Computed values

K2SnSeTe [P21/m]; r2SCAN+rVV10; enthalpy of formation: -0.96 eV atom⁻¹